1. Ag₃SbI₂F₆ (space group C2/m, #12): r2SCAN shifted to the HSE06 gap direct absorption onset at α = 1 μm⁻¹ 3.86 eV, theoretical absorption onset energy minus bandgap 1.00 eV, direct absorption onset at α = 10 μm⁻¹ 4.34 eV, direct absorption coefficient at 589 nm 0.00 per μm, theoretical maximum power conversion efficiency of a 0.5 μm thick solar cell from direct absorption 0.9 %